Calculated properties

Task: estimate the DFT-r2SCAN result for CrFeAl (I4mm).
Answer: atomic volume 12.6 Å^3/atom

Q: What does DFT-r2SCAN give for F6 In1 Li2 Tl1 (R-3)?
A: The ΔHf is -2.74 eV atom⁻¹.

Q: What does DFT-r2SCAN give for Sr2Mn12As7 (P-6)?
A: The shortest Mn–As bond length is 2.48 Å and the shortest Sr–As bond length is 3.13 Å.

Q: What does r2SCAN+rVV10 give for Pt2 S6 V1 (P-1)?
A: The atomisation energy per atom including spin-orbit effects is 4.41 eV atom⁻¹.